DFT results

[DFT-r2SCAN] Nb6RhAu (Pm-3), (111) surface: surface energy = 2.52 J m-2
[DFT-r2SCAN] HfZr₄N(100) slab (C2/c): surface energy = 1.96 J m-2
[r2SCAN+rVV10] NdGaSb₂(110) slab (I-42d): surface energy = 0.89 J m-2
[RPBE] TlBi(011) slab (P2₁/m): surface energy = 0.09 J m-2
[r2SCAN+rVV10] Al2SeS2 (I41md), (110) surface: surface energy = 0.66 J m-2
[DFT-r2SCAN] Nd₅Se₄(0001) slab (R-3m): surface energy = 0.79 J m-2
[r2SCAN+rVV10] LaAuBi₂(113) slab (P4/nmm): surface energy = 0.86 J m-2
[DFT-r2SCAN] LiBa7W8O32 (I-4), (112) surface: surface energy = 0.50 J m-2
[r2SCAN+U] Ni₂Ge₃O₈(100) slab (C2/m): surface energy = 0.69 J m-2
[DFT-r2SCAN] Nb₅Ga₁₃(010) slab (Cmmm): surface energy = 1.53 J m-2
[DFT-r2SCAN] Lu₁₇Al₆CrO₃₆(010) slab (P1) (remark: may be polar): surface energy = 1.78 J m-2
[DFT-r2SCAN] Pd5SnP (P4/mmm), (100) surface: surface energy = 1.29 J m-2